DFT results

Q: What does r2SCAN+SOC give for HfZrGe (space group P4/nmm)?
A: The electronic DOS in a window of about ±0.2 eV centered on the Fermi energy is 0.615 states/eV per atom.